Calculated properties

| Compound | Symmetry | Case | Method | Computed energy gap [eV] |
|---|---|---|---|---|
| AgCu | - | slab cut parallel to the (001) plane, thickness ≈ 9 Å, Ni substituted for the outermost Ag | optB86b-vdW | 0.00 |
| SiSn | P6̄m2 | - | HSE06@PBE | 0.62 |
| MoSiC₂(112̄0) slab | P6₃mc | t_film = 6.2 Å | rev-vdW-DF2 | 0.00 |
| ZnPTe₃ | C2/m | 2D sheet, thickness 1 layer | HSE06 | 1.21 |